- CdSiTeO6 [P312]: an optimally tuned hybrid (PBE-based) tuned short-range Hartree–Fock exchange fraction 28.1 %, spread of the Wannier function used for tuning 0.84 Å²
- chalcopyrite silver aluminum diselenide: an optimally tuned hybrid (PBE-based) tuned short-range Hartree–Fock exchange fraction 35.4 %, spread of the Wannier function used for tuning 2.40 Å²
- rubidium bromate [R3m]: an optimally tuned hybrid (PBE-based) tuned short-range Hartree–Fock exchange fraction 29.2 %, spread of the Wannier function used for tuning 1.99 Å²
- TaSbO4 [Pna21]: an optimally tuned hybrid (PBE-based) tuned short-range Hartree–Fock exchange fraction 23.4 %, spread of the Wannier function used for tuning 1.11 Å²
- calcium gallium nitride CaGa2N2 [R-3m]: an optimally tuned hybrid (PBE-based) tuned short-range Hartree–Fock exchange fraction 16.5 %, spread of the Wannier function used for tuning 1.91 Å²
- rubidium mercury scandium selenide RbHgScSe3 [Cmcm]: an optimally tuned hybrid (PBE-based) tuned short-range Hartree–Fock exchange fraction 28.2 %, spread of the Wannier function used for tuning 6.18 Å²
- Rb2Hg3Sn2F12 [C2/m]: an optimally tuned hybrid (PBE-based) tuned short-range Hartree–Fock exchange fraction 41.8 %, spread of the Wannier function used for tuning 6.08 Å²
- BeCu2GeS4 [I-42m]: an optimally tuned hybrid (PBE-based) tuned short-range Hartree–Fock exchange fraction 25.0 %, spread of the Wannier function used for tuning 0.83 Å²